crystal, space group, case, method, remark, density of states within about 0.4 eV of the Fermi level [states/eV per atom]
Al2NCl, P3m1, lattice parameters set to Ga2NCl values, LDA, doubtful, 0.099